r²SCAN+rVV10 gives Ba$_{2}$HfO$_{4}$ [I4/mmm] a ΔH$_{f}$ of -3.51 eV/atom.
r²SCANh predicts that Pb16Tm7LuSb8O48 [C2] has a ΔH$_{f}$ of -2.09 eV/atom.
r2SCAN meta-GGA predicts that antiperovskite Ni$_{3}$InN has a ΔH$_{f}$ of -0.13 eV/atom.
r2SCAN meta-GGA gives Y3C5 [P4/mmm] a ΔH$_{f}$ of -0.36 eV/atom.
r2SCAN meta-GGA predicts that LiCuP [C2/m] has a ΔH$_{f}$ of -0.40 eV/atom.
r²SCAN+rVV10 predicts that Pr$_{5}$AgSn$_{3}$ [P6$_{3}$/mcm] has a ΔH$_{f}$ of -0.77 eV/atom.
r2SCAN meta-GGA gives wurtzite-stannite Cu$_{2}$CdSiS$_{4}$ a ΔH$_{f}$ of -0.65 eV/atom.
r²SCAN+rVV10 gives MgZrO$_{3}$ [R3c] a ΔH$_{f}$ of -3.45 eV/atom.
As measured, NaFeO2 (R-3m) has a formation enthalpy of -1.81 eV/atom (trigonal, 298 K). r²SCAN+U predicts that alpha-NaFeO2 [R-3m] has a ΔH$_{f}$ of -1.80 eV/atom.
r2SCAN meta-GGA gives kukharenkoite-(La) (Ba$_{2}$La(CO$_{3}$)$_{3}$F) a ΔH$_{f}$ of -2.64 eV/atom.
r2SCAN meta-GGA gives Y$_{2}$Cr$_{2}$O$_{7}$ [Fd$\bar{3}$m] a ΔH$_{f}$ of -2.97 eV/atom.
r2SCAN meta-GGA predicts that Li$_{3}$TlCl$_{6}$ [R3] has a ΔH$_{f}$ of -1.58 eV/atom.
r2SCAN meta-GGA gives La$_{2}$AuSi$_{3}$ [Fmmm] a ΔH$_{f}$ of -0.91 eV/atom.
r2SCAN meta-GGA gives Nb$_{3}$Al$_{2}$ [P4/mbm] a ΔH$_{f}$ of -0.33 eV/atom.
PBE0 gives Ag$_{8}$Pt(BC$_{4}$N$_{4}$)$_{7}$(CN)$_{4}$ [Cm] a ΔH$_{f}$ of 0.35 eV/atom.
HSE06 hybrid DFT predicts that double perovskite Sr$_{2}$CaWO$_{6}$ [P2$_{1}$/c] has a ΔH$_{f}$ of -2.84 eV/atom.
r2SCAN meta-GGA gives Ce$_{3}$Rh$_{2}$Ge$_{7}$ [C2/m] a ΔH$_{f}$ of -0.78 eV/atom.
r2SCAN meta-GGA gives Sr2CuSn3 [Fmmm] a ΔH$_{f}$ of -0.56 eV/atom.
r2SCAN meta-GGA predicts that NiSbS$_{3}$ [C2/m] has a ΔH$_{f}$ of -0.15 eV/atom.
r2SCAN meta-GGA predicts that KSnTe2 [I4/mcm] has a ΔH$_{f}$ of -0.66 eV/atom.
r²SCAN+D4 predicts that GeSi$_{2}$As$_{3}$ [C2/m] has a ΔH$_{f}$ of -0.10 eV/atom.
r²SCAN+rVV10 gives VSe$_{2}$Br$_{2}$ [P$\bar{1}$] a ΔH$_{f}$ of -0.72 eV/atom.
r2SCAN meta-GGA predicts that Gd$_{3}$Ga$_{2}$ [P4/mbm] has a ΔH$_{f}$ of -0.56 eV/atom.
HSE06 hybrid DFT gives Cu$_{3}$TaTeS$_{3}$ [R3m] a ΔH$_{f}$ of -0.67 eV/atom.